Calculated properties

r2SCAN with half a core hole gives an O atom (neighbours Ga at 1.89 Å (which has 4 O), Ga at 1.92 Å (4 O), In at 2.20 Å (5 O), Zn at 2.20 Å (5 O); 2.54 Å from the defect) at an O vacancy (charge +2; the missing O was bonded to 3 In and 1 Ga; nearest metals Ga at 2.2 Å, In at 2.2 Å, In at 2.3 Å, In at 2.6 Å and Ga at 3.4 Å) in amorphous InGaZnO4 (1 eV broadening, energy scale calibrated to ZnO's measured peak) (remark: such values missed their lab check; a learned potential made the glass) an O K-edge absorption onset at a cross section of 0.25 Mb of 532.30 eV, a centre of gravity of the oxygen K-edge X-ray absorption spectrum over 528–548 eV of 539.06 eV, an oxygen K-edge absorption peak energy (1st of 3 peaks) of 534.8 eV, an O K-edge NEXAFS peak energy (2nd peak out of 3) of 536.5 eV and an energy position of peak 3 of 3 in the O K-edge absorption spectrum of 544.8 eV.